Computed values

compound; system; theory; remark; result
Si0.5Ge0.5(100)-(2×1), with one Cl on each dimer atom; "O atom (bonded to O, and to Si of the surface; O-O 1.51 Å, O-surface Si 1.66 Å) of intact adsorbed O2, coverage 0.82 per nm²"; r²SCAN ΔSCF on r²SCAN+rVV10 geometries; "one random arrangement of the alloy; at best metastable, as a reacted form is lower; a bond of the surface opens; less sure, as electrons probably drifted into a level that the hole pulls down"; core-level O 1s binding energy (from the vacuum level of the adsorbate-free surface, calibrated to one measured line) 537.62 eV
hydroxylated (001) surface of monoclinic ZrO₂ with 7.5 bridging OH groups per nm²; "surface O atom (bonded to H and 2 Zr, and to Al of the adsorbate; level with the adsorbate-free surface's top heavy atom) beside the adsorbed product of the step O-H* + AlMe2(OiPr) → O-AlMe(OiPr)* + CH4, coverage 0.93 per nm²"; r²SCAN ΔSCF on r²SCAN+rVV10 geometries; "its lab check passed, but had no case like this; the product may have lower forms"; "core-level O 1s binding energy (from the vacuum level of the adsorbate-free surface, calibrated to one measured line) 536.89 eV; core-level O 1s binding-energy shift (relative to the substrate's own line) 1.87 eV; initial-state part of the O 1s shift (relative to the substrate's own line) 0.65 eV; final-state (screening) part of the O 1s shift (relative to the substrate's own line) 1.22 eV"
hydroxyl-terminated wurtzite ZnO(0001) with bridging OH at a surface density of 5.6 nm⁻²; "surface O atom (bonded to H and Zn, and to Zn of the adsorbate; donating an H bond to O; 0.6 Å above the adsorbate-free surface's top heavy atom) beside intact adsorbed ZnEt2, coverage 0.92 per nm²"; PBEsol ΔSCF on r²SCAN+rVV10 geometries; "its lab check passed, but had no case like this; the slab has an unscreened polarization field; the slab's own field lowers the top's lines by roughly 0.2 eV against the substrate's; at best metastable, as a reacted form is lower; a bond of the surface opens"; "core-level O 1s binding energy (from the vacuum level of the adsorbate-free surface, calibrated to one measured line) 533.94 eV; core-level O 1s binding-energy shift (relative to the substrate's own line) 0.42 eV"
hydroxylated (1̄11) surface of monoclinic HfO₂ with 2.3 terminal and 2.3 bridging OH groups per nm²; "surface O atom (bonded to H and Hf, and to Ti of the adsorbate; accepting an H bond from O; 0.1 Å above the adsorbate-free surface's top heavy atom) beside intact adsorbed Ti(OiPr)4, coverage 0.57 per nm²"; PBEsol ΔSCF on r²SCAN+rVV10 geometries; its lab check passed, but had no case like this; "core-level O 1s binding energy (from the vacuum level of the adsorbate-free surface, calibrated to one measured line) 536.56 eV; core-level O 1s binding-energy shift (relative to the substrate's own line) 1.21 eV"
(101) face of alpha-cristobalite SiO₂ carrying 4.9 hydroxyls per square nanometre as single silanols; "surface O atom (bonded to Si, and to Al of the adsorbate; 0.3 Å below the adsorbate-free surface's top heavy atom) beside the adsorbed product of the step O-AlMeCl* + O3 → O-AlCl(CH2-OOOH)* (earlier: AlMe2Cl monomer binds at O-H and loses Me as CH4), coverage 0.61 per nm²"; r²SCAN ΔSCF on r²SCAN+rVV10 geometries; "its lab check passed, but had no case like this; the product may have lower forms"; "core-level O 1s binding energy (from the vacuum level of the adsorbate-free surface, calibrated to one measured line) 536.99 eV; core-level O 1s binding-energy shift (relative to the substrate's own line) -0.98 eV; initial-state part of the O 1s shift (relative to the substrate's own line) -0.85 eV; final-state (screening) part of the O 1s shift (relative to the substrate's own line) -0.13 eV"
amorphous Al2O3 with 7.2 OH per nm²; "surface O atom (bonded to 2 Al; 4.9 Å below the adsorbate-free surface's top heavy atom) beside reacted Zr(NEtMe)4 (turned into C12H33N4Zr (with H from the slab, on O)), coverage 0.45 per nm²"; HSE06 ΔSCF on r²SCAN+rVV10 geometries; "its lab check passed, but had no case like this; one small patch, and a learned potential made the glass; the surface is metastable, as it has a lower form; other products may be lower"; "core-level O 1s binding energy (from the vacuum level of the adsorbate-free surface, calibrated to one measured line) 534.52 eV; core-level O 1s binding-energy shift (relative to the substrate's own line) -1.47 eV"
(111) facet of In₂O₃ in the bixbyite structure, hydroxylated to 3.4 bridging OH per nm²; "surface O atom (bonded to H and In, and to Al of the adsorbate; 0.8 Å above the adsorbate-free surface's top heavy atom) beside the adsorbed product of the step O-H* + AlCl3 → O-AlCl2* + HCl, coverage 0.56 per nm²"; HSE06 ΔSCF on r²SCAN+rVV10 geometries; "its lab check passed, but had no case like this; the product may have lower forms"; "core-level O 1s binding energy (from the vacuum level of the adsorbate-free surface, calibrated to one measured line) 536.62 eV; core-level O 1s binding-energy shift (relative to the substrate's own line) 2.80 eV"
hydroxylated MgO(111), with 13.1 bridging OH per nm²; "surface O atom (bonded to H and 2 Mg, and to Mo of the adsorbate; donating 2 H bonds to O; 0.5 Å above the adsorbate-free surface's top heavy atom) beside intact adsorbed MoO2Cl2, coverage 1.09 per nm²"; HSE06 ΔSCF on r²SCAN+rVV10 geometries; "its lab check passed, but had no case like this; a bond of the surface opens"; "core-level O 1s binding energy (from the vacuum level of the adsorbate-free surface, calibrated to one measured line) 534.58 eV; core-level O 1s binding-energy shift (relative to the substrate's own line) 2.49 eV"
clean InP(110) surface; O atom (bonded to P of the surface) of reacted N2O (split into N2 (with no bond to the surface) and O (on P)), coverage 0.68 per nm²; HSE06 ΔSCF on r²SCAN+rVV10 geometries; "its lab check passed, but had no case like this; other products may be lower"; core-level O 1s binding energy (from the vacuum level of the adsorbate-free surface, calibrated to one measured line) 533.87 eV
monoclinic HfO₂(010) sandwiched between W(110) electrodes with 5.6 additional O atoms/nm²; "O atom (bonded to 2 W at 2.08 to 2.23 Å, 1 Hf at 2.17 Å and 1 La at 2.79 Å; bonded to the added La; 1.7 Å into the monoclinic HfO2(010) from the electrode's outer plane) at La on Hf's site (2.7 Å into the monoclinic HfO2(010) from the electrode's outer plane) in a stack"; LAK ΔSCF on r²SCAN geometries; "atoms' shifts narrowly missed their lab check; one small model of the interface; includes a wider rearrangement of the stack; atoms move off their sites; the oxide's binding energies are probably too high"; core-level O 1s binding energy (from the Fermi level, calibrated to one measured line) 530.24 eV
pristine copper (111) substrate; "O atom (in C6H5CoO; bonded to C) of the adsorbed product of the step CoCp(CO)2 → Co(C5H5)(CO)* + CO*, coverage 1.14 per nm²"; r²SCAN ΔSCF on r²SCAN+rVV10 geometries; "its lab check passed, but had no case like this; not fully relaxed in its magnetic state; the product may have lower forms"; core-level O 1s binding energy (from the Fermi level, calibrated to one measured line) 531.56 eV
TiN(001)/m-ZrO₂(010)/TiN(001) stack; "O atom (bonded to 2 Zr at 1.92 to 2.07 Å and 1 Ti at 2.07 Å; 3.3 Å from the defect's centre; 2.0 Å into the monoclinic ZrO2(010) from the electrode's outer plane) at Cl on O's site (2.3 Å into the monoclinic ZrO2(010) from the electrode's outer plane) in a stack"; LAK ΔSCF on r²SCAN geometries; "atoms' shifts narrowly missed their lab check; one small model of the interface; the stack has a lower, rebuilt form; includes a wider rearrangement of the stack; the stack's own moments are left out; the oxide's binding energies are probably too high"; core-level O 1s binding energy (from the Fermi level, calibrated to one measured line) 531.05 eV